full-Heusler Ru2CrGe
functional: DFT (r2SCAN)
formation energy per atom: -0.30 eV per atom

La2ZrO5 in Pnma
functional: DFT (r2SCAN)
formation energy per atom: -3.74 eV per atom

Y2SiTe in #166
functional: r2SCAN+rVV10
formation energy per atom: -1.31 eV per atom

Ag2CdSiS4 in #82
functional: DFT (r2SCAN)
formation energy per atom: -0.57 eV per atom

Cd3(PO4)2 in P21/c
functional: r2SCAN+rVV10
formation energy per atom: -2.04 eV per atom

TlCl in Pm-3m
functional: PBE0
formation energy per atom: -1.05 eV per atom
experiment: formation enthalpy = -204.1 kJ/mol, or -1.058 eV/atom (298 K)

Mg2Ga5 in I4/mmm
functional: DFT (r2SCAN)
formation energy per atom: -0.14 eV per atom
experiment: formation enthalpy = -69.3 kJ/mol (referred to solid Mg and solid Ga)

Ag2HgSnTe4 in #121
functional: r2SCAN+rVV10
formation energy per atom: -0.14 eV per atom

Ag4Mo5O17 in P-1
functional: hybrid DFT (HSE06)
formation energy per atom: -1.49 eV per atom

TiMnGa2 in P4/mmm
functional: DFT (r2SCAN)
formation energy per atom: -0.37 eV per atom

UCo2Ga in #11
functional: DFT (r2SCAN)
formation energy per atom: -0.23 eV per atom

Fe3NiP4 in Pm
functional: DFT (r2SCAN)
formation energy per atom: -0.43 eV per atom

CsGdMo2O8 in #49
functional: r2SCAN+U
formation energy per atom: -2.53 eV per atom

samarium(III) telluride (Sm2Te3) in #62
functional: DFT (r2SCAN)
formation energy per atom: -1.71 eV per atom

RbInW2O8 in #164
functional: DFT (r2SCAN)
formation energy per atom: -2.25 eV per atom

layered perovskite distrontium ruthenate in #139
functional: revTPSS
formation energy per atom: -2.14 eV per atom